DFT results

DFT-HSE06 predicts that BiLa4PSb2 in P2/m, No. 10 has a calculated E_gap of 0.00 eV.

DFT-r2SCAN predicts that Ir2SiY2 in C2/c, No. 15 has an elastic constant C11 of 213 GPa, an elastic constant C12 of 111 GPa, an elastic constant C13 of 105 GPa, an elastic constant C22 of 169 GPa, an elastic constant C23 of 101 GPa and an elastic constant C33 of 177 GPa.

DFT-r2SCAN gives Al2Pd8Sb in C2/m, No. 12 (remark: metallic, and in good metals electrons carry most of the heat) a Pugh's ratio B/G of 3.83, a longitudinal elastic wave velocity (vl) of 4.39 km s⁻¹, a vt of 1.93 km s⁻¹, a Debye velocity of 2.18 km s⁻¹, a Debye characteristic temperature of 261 K and a theoretical minimum κL of 0.74 W/mK.

DFT-r2SCAN gives La4PSn2 in C2/m, No. 12 a magnetic polarization J of 0.076 T and a spin polarization at the Fermi level of 1 %.

DFT-r2SCAN gives MgIn4Ga in Pmmm a width of the hyperbolic frequency range of 0.00 eV and an average interband ε₂ between 800 and 2500 nm of 79.

DFT-r2SCAN gives Y2CoPt3Ga4 in P-4m2 a nearest-neighbour Co–Ga distance of 2.45 Å, a nearest-neighbour Pt–Ga distance of 2.45 Å and a nearest-neighbour Y–Ga distance of 3.15 Å.

r2SCAN shifted to the HSE06 gap predicts that O6PmSbTi in P-31c, No. 163 has a refractive index for 589 nm light polarised normal to the c axis of 2.07 and a refractive index along the c axis at 589 nm of 1.98.

r2SCAN shifted to the HSE06 gap gives AgAsCa in P4/nmm, No. 129 a calculated energy difference ΔE (absorption onset minus band gap) of 0.05 eV, a direct absorption onset at α = 10 μm⁻¹ of 2.01 eV, a direct absorption coefficient at 589 nm of 11 per μm and a photovoltaic efficiency limit of a 0.5 μm film from direct optical transitions of 6.9 %.